DFT results

LDA run on CsClF2 (R-3m, no. 166) finished: average high-frequency dielectric constant = 2.115, n∞ (orientational average) = 1.454, extraordinary minus ordinary refractive index = 0.193